When TaCl4* → TaCl3* + Cl* on the N-terminated ε-TaN(10-11) surface is calculated with rev-vdW-DF2, the d(Ta–Cl) at the transition state for the bond being cleaved is 3.22 Å, the imaginary frequency of the transition state (magnitude, rigid slab) is 38 cm⁻¹, the net QTAIM charge on the adsorbate in the transition state is -0.60 e and the ZPVE correction to the forward barrier height is -0.01 eV.

When Ta(CH3)Cl* → Ta(CH3)* + Cl* on the Si-terminated TaSi2(10-12) surface is calculated with rev-vdW-DF2, the d(Ta–Cl) at the transition state for the bond being cleaved is 3.46 Å, the imaginary frequency of the transition state (magnitude, rigid slab) is 61 cm⁻¹, the net QTAIM charge on the adsorbate in the transition state is 0.12 e and the ZPVE correction to the forward barrier height is -0.05 eV.